HSE06 gives N substituting for O near the a-HfO$_{2}$/a-In$_{3}$GaZn$_{2}$O$_{8}$ interface (interface 1, depth 6.4 Å into a-In$_{3}$GaZn$_{2}$O$_{8}$, CN(Ga) = 1, CN(In) = 2, CN(Zn) = 1) (remark: one site in one model) a net spin polarization N↑ − N↓ in charge state +3 of 2 Bohr magnetons, a nearest-neighbour distance of the N atom (N–O), q = +3 of 1.231 Å, an IAO-based partial atomic charge on N at total charge +3 of -0.15 e and a maximum Hirshfeld spin moment on a single atom (N), charge state +3 of 0.94 Bohr magnetons.

PBEsol ΔSCF on r2SCAN geometries gives the Al$_\text{Ti}$–Mg$_\text{Ti}$ pair in tetragonal O$_{3}$SrTi (I4/mcm) (charge -1, atom: Mg with 5 O at 1.97 to 2.02 Å, part of the defect) (remark: such values missed their lab check, which had only other elements; the frozen core may make Mg's shifts 10 to 20% too large) a ΔE$_{B}$(Mg 2p) relative to Mg_Ti (q = -2) of 0.45 eV.

HSE06 gives interstitial Ag in α-GeSe (Pnma) (remark: a lower state may be missing; this method missed its lab check) a highest stable charge q of 1 e and a lowest stable charge state of -1 e.

HSE06 on r2SCAN geometries gives InAlP2 (P-4m2) with O on 6.25% of the P sites (1.4×10²¹ cm⁻³) (ordered alloy, periodic array of neutral dopants, at the undoped r2SCAN lattice, no spin-orbit coupling) (remark: not checked against measurements; other states lie between the host-like edges) a computed Δ(E$_{C}$ − E$_{V}$) on doping for the host-like band edges of 0.249 eV and a computed E$_{LUMO}$ − E$_{HOMO}$ of the doped cell over the sampled k-points of 0.437 eV.

HSE06 ΔSCF on r2SCAN+rVV10 geometries predicts that a W atom (in C5O5W; bonded to 5 C, and to O of the surface) of the adsorbed product of the step W(CO)6 → W(CO)5* + CO on hydroxylated m-HfO$_{2}$($\bar{1}$11) with terminal and bridging OH coverages of 2.3 and 2.3 nm⁻² (adsorbed at a surface density of 0.76 × 10¹⁴ per cm²) (remark: its lab check passed, but had no case like this; its calibration, in a metal, may not carry over; the product may have lower forms; less sure for a transition metal in a compound) has a W 4f7/2 binding energy (referenced to the vacuum level of the adsorbate-free surface, calibrated to one measured line) of 36.56 eV.

HISS predicts that a regular Si atom (as a self-trapping site) near the interface of HfO2/SiO2 on Si(110) (1.6 Å into the amorphous SiO2 from interface 3, the second interface of SiO2 with HfO2, at a site bonded to 4 O, Fermi level at the VBM of Si) (remark: one site in one model; not checked against measurements) has an E$_{f}$(q = 0) relative to the neutral as-built site of 0.00 eV.

optB86b-vdW on r2SCAN geometries predicts that vacancy-mediated Ag diffusion in AlNTi$_{2}$ (P6$_{3}$/mmc) (substituting for Al, as a complex with a vacant Al site) (remark: the same calculation in r2SCAN missed its lab check; diffusion in real samples may be far faster) has an activation energy for diffusion including the vacancy formation energy relative to bulk aluminum of 3.89 eV.

HSE06-D3(BJ)//r2SCAN+rVV10 gives the reaction GaMe3 → GaMe2* + Me* (dissociative adsorption) on clean monoclinic ZrO$_{2}$($\bar{1}$11) (1.33 nm² supercell) (remark: not checked against measurements) a reactant E$_{ad}$ (negative for exothermic adsorption) of -1.71 eV and a ΔE$_{rxn}$ (separated reactants → product) of -1.31 eV.

r2SCAN gives Os migration by the vacancy mechanism in NbC (Fm-3m) (on C's site, paired with a vacancy of C, rich limits set by the pure elements or spontaneous vacancies, ignoring other compounds) (remark: this method missed its lab check; diffusion in real samples may be far faster) an activation energy of diffusion with equilibrium vacancies, Nb-rich of 2.34 eV and an activation energy of diffusion with equilibrium vacancies, C-rich of 2.41 eV.

PBEsol ΔSCF on r2SCAN+rVV10 geometries predicts that a Cl atom (in CH3AlCl; bonded to Al, and to Si of the surface) of reacted AlMe2Cl (split into CH3AlCl (on Si) and CH3 (on Si)) on clean silicon (111) surface with its 2×2 adatom–rest-atom reconstruction (adsorbed at a surface density of 0.65 × 10¹⁴ per cm²) (remark: not checked against measurements; the real surface's full reconstruction is left out; other products may be lower) has a Cl 2p3/2 core-electron binding-energy shift relative to molecular dimethylaluminium chloride in the gas phase, Cl bound to Al of -0.74 eV.

PBEsol on HSE06 geometries predicts that the In$_\text{P}$ defect in zinc-blende InP (charge +1, spin 3/2, about Td symmetry, nucleus: P with 4 In at 2.54 to 2.56 Å, 4.24 Å from the atom with the most spin, mean of 12 alike) has a N↑ − N↓ in the atom's Voronoi cell of 0.066 electrons.

r2SCAN on HSE06 geometries predicts that the Ga$_\text{Si}$–C$_\text{i}$ pair in 4H-CSi (4H polytype, charge 0, spin 1/2, on the quasi-cubic site of Si, about Cs symmetry, nucleus: Si with 4 C at 1.79 to 1.86 Å, 1.79 Å from the atom with the most spin, mean of 2 alike) has a N↑ − N↓ in the atom's Voronoi cell of 0.053 electrons.

r2SCAN+rVV10 predicts that the reaction N-Zr(C5H5)(NH2)(NMe2)* + NH3 → N-Zr(C5H5)(NH2)2* + HNMe2 (co-reactant's ligand exchange; following N-H* + ZrCp(NMe2)3 → N-Zr(C5H5)(NMe2)2* + HNMe2 and then N-Zr(C5H5)(NMe2)2* + NH3 → N-Zr(C5H5)(NH2)(NMe2)* + HNMe2; the grafted Zr is bonded to one NH of the surface) on β-Si$_{3}$N$_{4}$(0001) surface with 6.0 NH$_{2}$/nm² and 6.0 NH/nm² (1.50 nm² supercell) has a TS bond length of the new H-N bond of 1.27 Å, a TS bond length of the new Zr-N bond of 2.37 Å, a saddle-point distance R(N···H) of the bond broken in the reaction of 1.33 Å, a saddle-point distance R(Zr···N) of the bond broken in the reaction of 2.28 Å and a lower bound on the imaginary barrier frequency ω‡ of 1190 cm^-1.

r2SCAN predicts that Be on B's site in ZrB2 (P6/mmm) (rich limits set by the pure elements or spontaneous vacancies, ignoring other compounds) (remark: not checked against measurements; may not be converged with the cell's size) has a Be impurity formation energy in the Zr-rich limit, referenced to bulk Be of -0.75 eV and a Be impurity formation energy in the B-rich limit, referenced to bulk Be of 0.85 eV.

G0W0@ωB97X-D3(BJ)//ωB97X-D3(BJ) predicts that gaseous thd (name: the neutral radical of the 2,2,6,6-tetramethyl-3,5-heptanedionato ligand) (remark: not checked against measurements) has an IE of occupied level 25, numbered from the top with degenerate levels merged of 20.9 eV, an IE of occupied level 26, numbered from the top with degenerate levels merged of 22.4 eV, an IE of occupied level 27, numbered from the top with degenerate levels merged of 22.8 eV, an IE of occupied level 28, numbered from the top with degenerate levels merged of 23.8 eV, an IE of occupied level 29, numbered from the top with degenerate levels merged of 24.4 eV and an IE of occupied level 30, numbered from the top with degenerate levels merged of 26.0 eV.

HSE06+D3(BJ)//r2SCAN+rVV10 predicts that a single Os atom adsorbed on monolayer 1T-HfS$_{2}$ (remark: the same calculation in r2SCAN+rVV10 missed its lab check on metal adatoms) has an adatom adsorption energy, E$_{ads}$ = E(slab+atom) − E(slab) − E(atom) of -4.767 eV.

harmonic transition-state theory on RPBE//rev-vdW-DF2 predicts that bond scission in HfBr$_{4}$* yielding HfBr$_{3}$* + Br* on Si-terminated HfSi(210) (axes chosen so that b < c < a) has a log10 of the forward rate coefficient in s⁻¹ at 200 °C of 7.0, a log10 of the forward rate coefficient in s⁻¹ at 300 °C of 8.0, a log10 of the forward rate coefficient in s⁻¹ at 400 °C of 8.7, a log10 k$_{b}$ (s⁻¹ per site, unit coverages) at 300 °C of 5.8 and a log10 of the reaction probability per gas-surface collision at 300 °C of -0.6.

harmonic transition-state theory on RPBE//rev-vdW-DF2 predicts that SiH$_{2}$I$_{2}$* dissociation to SiH$_{2}$I* and I* on the Ni/Si-terminated NiSi(111) surface at a preadsorbed PF$_{3}$ coverage of 2.6 nm⁻² (surface cell area 1.16 nm²) (remark: it may split as it lands; the layer rearranges into a higher form than its reference, and a lower one may exist; the reactant is unbound in this method, so this means little) has a log10 of the forward rate coefficient in s⁻¹ at 200 °C of 3.2, a log10 of the forward rate coefficient in s⁻¹ at 300 °C of 4.9 and a log10 of the forward rate coefficient in s⁻¹ at 400 °C of 6.1.

PBEsol on HSE06 geometries gives B on Ga's site next to Li on Ga's site in wurtzite GaN (P63mc) (charge -1, spin 1/2, about C1 symmetry, nucleus: Ga with 4 N at 1.93 to 2.01 Å, 2.01 Å from the atom with the most spin) a ⁶⁹Ga nuclear quadrupole coupling eQV_zz/h of 16.3 MHz and a N↑ − N↓ in the atom's Voronoi cell of -0.004 electrons.

optB88-vdW on rev-vdW-DF2 geometries predicts that an ordered monolayer of the phosphonic acid C6H7O3P (R-PO(OH)2 → RPO3* + H2, R = phenyl) on bare (110) surface of RuAl (molecular coverage 3.99 nm⁻², 2 per periodic cell) (remark: this kind of calculation missed its lab check; r2SCAN+rVV10's magnetism here may be an artefact; such changes were mostly too negative; noisy by about 0.05 eV) has a ΔΦ of -1.36 eV.

HSE06 gives the Zr$_\text{Si}$–H$_\text{i}$ pair in quartz (O$_{2}$Si) (P3$_{2}$21) (total spin moment of 1 μB in the 0 charge state and 0 μB in the -1 charge state, with a metastable structure in the 0 charge state) (remark: one charge is never the lowest (negative U)) a charge-state transition level (0/-1) referenced to the VBM of 3.95 eV and a charge-state transition level (0/-1) under the CBM of 3.87 eV.

r2SCAN predicts that cleavage through a sheet of interstitial H in the (100) plane of Cu (Fm-3m) (3.92 H per nm² or 1 per 4 primitive cells of the plane, neutral cell, cut between atomic planes 1.79 Å apart) (remark: not checked against measurements) has a relaxed W$_{sep}$ (total for the two surfaces) of 3.05 J m⁻².

HSE06 gives the H-decorated V_O near the interface between SiO$_{2}$ and the polar GaN surfaces (SiO$_{2}$/GaN interface #1 (Ga-polar, (0001)), 1.2 Å on the amorphous SiO$_{2}$ side) (remark: one site in one model; the passivant doesn't stay bonded at the defect; includes a wider rearrangement of the stack; not checked against measurements) a binding energy of H relative to an interstitial H 3.9 Å into the amorphous SiO$_{2}$, E$_{F}$ at the valence-band maximum of GaN (positive = bound) of -1.04 eV and an E$_{b}$,H (positive if bound) w.r.t. interstitial H 3.9 Å into amorphous SiO$_{2}$ at E$_{F}$ = GaN mid-gap of -1.04 eV.

r2SCAN+rVV10 predicts that P42/nmc tetragonal Hf$_{0.5}$Zr$_{0.5}$O$_{2}$:(Sc,H), Sc on 3.12% of cation sites, H on 1.56% of anion sites (cell and ions relaxed to zero stress, single Zr$_{16}$Hf$_{15}$ScO$_{63}$H SQS cell) has a mean Sc charge state from Bader partitioning, positive for electron loss of 2.11 e, a mean Hf charge state from Bader partitioning, positive for electron loss of 2.74 e, a mean Zr charge state from Bader partitioning, positive for electron loss of 2.70 e, a mean O charge state from Bader partitioning, positive for electron loss of -1.36 e and a mean H charge state from Bader partitioning, positive for electron loss of -0.64 e.

LAK on r2SCAN geometries predicts that substitutionally Ge-doped InAlP$_{2}$ (P-4m2, 3.12% of P sites, 6.8×10²⁰ cm⁻³) (neutral dopants arranged periodically in an ordered alloy, fixed undoped r2SCAN cell, without spin-orbit interaction) (remark: not checked against measurements) has a doping-induced shift of the lowest level of the split valence band edge (minority spin) of -0.185 eV, a spectral weight of the lowest VBM-derived level (minority spin) of 32 %, a change in energy with doping of the next-to-lowest level split from the top of the valence band, for minority spin of 0.114 eV, a spectral weight of the next-to-lowest minority-spin level formed by the splitting of the top of the valence band of 45 %, a shift of the third-lowest sublevel of the split valence band maximum upon doping, minority-spin channel of 0.793 eV and a spectral weight, third-lowest split VBM level, minority spin of 17 %.

r2SCAN+rVV10//rev-vdW-DF2 predicts that the reaction Ir(C2H4)2(acac)* → Ir(C2H4)(acac)* + C2H4* on Ir(111) precovered with 15.5 Zn per nm² (1.61 nm² cell, acac: acetylacetonate) (remark: the same calculation in rev-vdW-DF2 missed its lab check on clean surfaces' barriers; it binds differently on the clean surface; the clean surface's value is doubtful) has a ΔΔE_TS (covered − clean, each vs. gas phase) of 2.37 eV.

r2SCAN+rVV10 gives the reaction Zn-O + H2 → Zn-H + H-O of one molecule with one Zn-O bond in Zn$_{2}$SiO$_{4}$ in the amorphous state (at a 1.94 Å Zn–O bond taken as representative, attacked Zn coordinated to 4 O, leaving O to 1 Si and 2 Zn at angles of 101° and 134° to the bond, IS with the molecule adjacent) (remark: a learned potential made the glass) a Bader charge on Zn at the site of attack of 1.35 e, a q$_{Bader}$(leaving O) of -1.47 e, a Bader charge of the molecule's attacking hydrogen of 0.03 e and a QTAIM charge of the transferred H atom of -0.03 e.

r2SCAN+rVV10//rev-vdW-DF2 predicts that CH3CH2I adsorbed on Ru(0001) precovered with 1.9 (Cp) per nm² (1.59 nm² cell) (remark: the same calculation in rev-vdW-DF2 missed its lab check on clean surfaces; the clean surface's cell may differ in width) has a change in adsorption energy relative to the clean surface (positive = weaker binding) of 0.19 eV.

ωB97X-D3(BJ) gives the gas-phase oxidative addition MoCp2 + GeH4 → MoH(GeH3)Cp2 a d(Ge–H) of the broken bond in the product of 2.49 Å, a Ge–H Mayer bond order in the product (broken bond) of 0.03, a Mo-Ge distance in the product (new bond) of 2.56 Å, a Mo–Ge Mayer bond order in the product (new bond) of 0.89, a Mo-H distance in the product (new bond) of 1.68 Å and a Mo–H Mayer bond order in the product (new bond) of 0.81.

HISS predicts that an H interstitial near the HfO$_{2}$/GaAs(110) interface (1.9 Å into the GaAs from interface 2, the lower (110) face of GaAs against HfO2, bonded to 1 As + 1 Ga at charge +1, bonded to 1 Ga at charge -1) (remark: one site in one model; shallow levels aren't counted; includes a wider rearrangement of the stack; its depth differs with its charge) has a stable charge state q at E$_{F}$ = E$_{V}$ (GaAs) of 1 e and a most stable defect charge when the Fermi energy is at the bottom of the GaAs conduction band of -1 e.

B3LYP-D4/C-PCM gives the Si-H bond of SiH$_{3}$-H broken by aqueous OH⁻ in the presence of N(CH$_{3}$)$_{4}$⁺ (extra explicit H2O: 3, etchant: 1 mol/L, preassociated, mechanism: associative) (remark: this method missed its lab check; rough, as its top isn't a saddle) a free energy rise between the two structures that determine the ωB97M-V barrier (25 °C) of 67.2 kJ/mol.

r2SCAN gives a Zn atom (bonded to 5 O; 3.70 Å from the defect) at interstitial H (charge -1; as a hydroxyl; nearest metals Zn at 2.5 Å, Zn at 2.5 Å, Zn at 2.6 Å, Zn at 2.6 Å and Zn at 2.9 Å) in amorphous oxide of Ga and Zn in the atomic ratio 1:5 (remark: such values missed their lab check; a learned potential made the glass; it may ionize in a larger cell; metals trap two of the electrons, and in HSE06 such forms are almost never as stable as charge +1; includes a lasting rearrangement of the glass) a C_Q (e²qQ/h) of ⁶⁷Zn of -35.4 MHz and an EFG asymmetry parameter η of 0.52.